| crystal | symmetry | system | functional | mean atomic volume [Å³ per atom] |
|---|---|---|---|---|
| MgHg₂Te₃ | Imm2 | under an applied pressure of 2 GPa | GGA-PBEsol | 33 |
| Se₅S₃ | P1 | under an applied pressure of 2 GPa | rVV10 | 25 |